PBE0-D3(BJ)/SMD//B3LYP-D4 run on the aqueous oxidation of the Si-H bond of Si(SiH3)3-H (a cluster model of silicon) by HO2⁻, 1 further explicit water, etchant at 1 mol/L, multistep oxidation (remark: this method missed its lab check; with so few waters the separated reactants lie too high, so the etchant seems too reactive) finished: G(reactant complex) − G(separated reactants) at 25 °C = 34.4 kJ mol⁻¹, G_rel of the intermediate (adduct, 25 °C, separated reactants as reference) = 17.5 kJ mol⁻¹, free energy of the second transition state (formation of the H-O bond with cleavage of the Si-H and O-O bonds) with respect to the isolated reactants at 25 °C = 68.4 kJ mol⁻¹, Gibbs free energy change from the separated reactants to the product complex at 25 °C = -405.4 kJ mol⁻¹